Calculated properties

Crystal & Symmetry & Theory & Result \\
\hline
Cs$_3$PaSe$_3$ & C2/m, no. 12 & r2SCAN+rVV10 & E$_{form}$ -1.4 eV/atom \\
SrNi$_6$Zn$_6$ & Immm, no. 71 & DFT (r2SCAN) & λ$_{dip}$ (reflectance) 420 nm; reflectance at the dip minimum 49 % \\